| formula | symmetry | functional | computed energy band gap [eV] | lab value |
|---|---|---|---|---|
| monoclinic hafnium dioxide | P21/c, monoclinic | PBE0@PBE | 6.56 | band gap = 6.0 eV (monoclinic, approximate) |